- Zn3Zr2Hf [P4/mmm, No. 123], point defect V(Zr)^{0}, 24-atom cell, from the pure elements: SevenNet-l3i5 (machine-learned potential) (remark: doubtful: it relaxed to a cell whose proportions differ from the given one's by over 8%) formation energy 2.07 eV
- Sn3CdPb2S6 [P-1, No. 2], point defect Sn(i)^{0}, 36-atom cell, from the pure elements: N12 (remark: doubtful: it includes the strain energy of another functional's geometry) formation energy 2.53 eV
- MoBr3 [Pmmn, No. 59], point defect Cu(i)^{0}, 32-atom cell, Br-rich: PET-OMat-S (machine-learned potential) (remark: doubtful: it includes the strain energy of another functional's geometry) formation energy 1.25 eV
- Pb2MgS2Se [P-3m1, No. 164], point defect Se(Pb)^{0}, 24-atom cell, from the pure elements: DFT (PBEsol) formation energy 2.15 eV
- Zn3AgAu12 [P4/mmm, No. 123], point defect V(Au)^{0} (site 3 of 5), 32-atom cell, from the pure elements: OFR2 (remark: doubtful: it includes the strain energy of another functional's geometry) formation energy 0.59 eV
- Al2CuAu7 [I4/mmm, No. 139], point defect Cu(Al)^{0}, 30-atom cell, from the pure elements: DFT (PBEsol) formation energy 1.26 eV
- NiScF5 [C2/c, No. 15], point defect Ni(Sc)^{0}, 28-atom cell, from the pure elements: HSE06 hybrid DFT (remark: not the ground state; doubtful: it includes the strain energy of another functional's geometry) formation energy 9.79 eV
- NbSi4C5 [I-4m2, No. 119], point defect Si(Nb)^{0}, 50-atom cell, from the pure elements: r2SCAN meta-GGA (remark: doubtful: the cells may differ in a second way, such as a distortion that only some of them made, so their differences needn't come from the stated change) formation energy -1.70 eV
- Sr3NiIrO6 [R-3c], neutral Ir interstitial, 44-atom cell, from the pure elements: r2SCAN meta-GGA formation energy 3.41 eV
- Ba5Sb3 [P63/mcm, No. 193], point defect V(Sb)^{0}, 32-atom cell, Sb-rich: r2SCAN meta-GGA formation energy 3.75 eV
- CuInTe2 [Pmn21], neutral Cu interstitial, 32-atom cell, from the pure elements: HSE06 hybrid DFT (remark: doubtful: it includes the strain energy of another functional's geometry) formation energy 1.08 eV
- BiNiAu [F-43m, No. 216], point defect V(Bi)^{0}, 24-atom cell, from the pure elements: HSE06 hybrid DFT (remark: doubtful: it includes the strain energy of another functional's geometry) formation energy 2.61 eV
- La2Pd2Bi [P4/mbm], neutral La vacancy, 30-atom cell, from the pure elements: mBEEF (remark: doubtful: it includes the strain energy of another functional's geometry) formation energy 3.30 eV
- calcite-type TiBO3, point defect N(i)^{0}, 40-atom cell, from the pure elements: DFT (PBEsol) formation energy 0.89 eV
- Ga3Co2Sr [Cmcm, No. 63], point defect Co(i)^{0}, 24-atom cell, from the pure elements: HSE06 hybrid DFT (remark: doubtful: it includes the strain energy of another functional's geometry) formation energy -2.17 eV
- Y2GeCl2 [R-3m, No. 166], point defect Cl(Ge)^{0}, 35-atom cell, from the pure elements: r2SCAN+D3(BJ)-ATM formation energy -1.27 eV
- portlandite CaH2O2, point defect Ca(i)^{0}, 45-atom cell, from the pure elements: HSE06+D3(BJ) (remark: doubtful: it includes the strain energy of another functional's geometry) formation energy 2.43 eV
- Al3InN4 [Amm2, No. 38], point defect Al(In)^{0}, 32-atom cell, from the pure elements: PET-OMat-S+D3(BJ) (machine-learned potential) formation energy -3.55 eV
- Ge2PtS2Te2, point defect V(Pt)^{0} in a sheet, 35-atom cell, from the pure elements: r2SCAN meta-GGA formation energy 2.71 eV
- Sn2PbMgTe4 [P2/m, No. 10], point defect V(Te)^{0} (next to 1 Mg, 2 Pb and 3 Sn), 32-atom cell, from the pure elements: r2SCAN meta-GGA formation energy 2.25 eV
- Ru6NbTi [P4/mmm, No. 123], point defect Ru(Nb)^{0}, 32-atom cell, from the pure elements: r2SCAN+SOC (remark: doubtful: it includes the strain energy of another functional's geometry) formation energy 1.04 eV
- Sr8Sb5S [I-4, No. 82], point defect Sr(i)^{0}, 28-atom cell, from the pure elements: BLYP (remark: doubtful: it includes the strain energy of another functional's geometry) formation energy 0.69 eV
- RhLaSiN [P4/nmm, No. 129], point defect V(La)^{0}, 32-atom cell, from the pure elements: DFT (PBEsol) formation energy 4.69 eV
- double perovskite NaCs2SbCl6, point defect Li(i)^{0}, 30-atom cell, from the pure elements: MACE-MPA-0+D3(BJ) (machine-learned potential) formation energy -1.29 eV